DFT results

Within r²SCAN+rVV10, neutral antisite S on the Se sublattice in PtSnS₂Se₂ in P2/m (24-atom cell, from the pure elements) (remark: doubtful: it includes the strain energy of another functional's geometry) is found to have a formation energy of -0.14 eV.
Within PBEsol, neutral antisite Ru on the Al sublattice in Al₄CuRu in P4/mmm (24-atom cell, from the pure elements) is found to have a formation energy of 0.80 eV.